Simulation summary

We ran r2SCAN+rVV10 on Fr$_6$Te$_2$Se (Immm) and found that its volume is 57.4 A^3/atom.
When CaPt$_3$Si$_2$ (C2/m) is calculated with r²SCAN, the 5d-projected electron count per Pt site in the occupied bands is 9.1, the platinum 5d band centre (filled states only, Fermi level at zero) is -4.05 eV, the 3p-projected electron count per Si site in the occupied bands is 3.0 and the silicon 3p band centre (filled states only, Fermi level at zero) is -4.51 eV.
We ran r²SCAN on KSr$_2$BiF$_8$ (I4/mmm) and found that its energy spacing of the two uppermost valence bands is 1.13 eV.
When Sn-119 Moessbauer spectrometry of Hf$_3$Ni$_{12}$Sn (P4/mmm) is calculated with r²SCAN, the Sn isomer shift relative to CaSnO$_3$ or SnO$_2$ is 1.38 mm/s, the nuclear quadrupole splitting of Sn is -0.14 mm/s, the principal EFG component V$_{zz}$ at the Sn site is 1.66 ×10²¹ V/m² and the η$_Q$(Sn) is 0.00.
When calcium metasilicate (C2/m) is calculated with r²SCAN, the energy spacing of the two uppermost valence bands is 0.01 eV.
When Mg$_3$(OH)$_2$F$_4$ (Pnnm) is calculated with r²SCAN, the closest O–H contact distance is 0.96 Å, the closest Mg–F contact distance is 1.99 Å and the closest Mg–O contact distance is 2.00 Å.
We ran r²SCAN on LiMgPd2In2 (P-3m1) and found that its unscreened Drude plasma energy is 6.18 eV, its smallest principal Drude plasma energy ħω_p is 6.11 eV, its lowest plasmon frequency is 12.18 eV, its −Re(ε)/Im(ε) at a wavelength of 633 nm is 0.93, its solar absorptance of an opaque sample is 33 % and its luminous transmittance T$_{lum}$ for a 10 nm thin film is 37 %.
When Fe$_4$Ni$_5$ (I4/mmm) is calculated with r²SCAN, the (ρλ)_max (worst transport axis) is 10.6 ×10⁻¹⁶ Ω m² and the transport spin polarisation is 85 %.
When AuNb4P2S20 (C2/c) is calculated with r2SCAN+rVV10, the net spin moment is 0.04 μ_B/atom.
We ran r2SCAN shifted to the HSE06 gap on LiLaNpO$_5$ (C2/c) and found that its n (λ = 589 nm, E at 58° to a) is 1.94, its index of refraction along b at a wavelength of 589 nm is 2.05 and its refractive index at 31° from [001] at a wavelength of 589 nm is 2.11.
When Sc$_4$Pd$_3$Ga (R$\bar{3}$m) is calculated with r²SCAN, the interband contribution to ε$_2$ at 3 eV is 6.5 and the interband contribution to ε$_2$ at 5 eV is 13.
We ran HSE on CaMn(SeO$_4$)$_2$ (R$\bar{3}$) and found that its theoretical E$_g$ is 3.91 eV.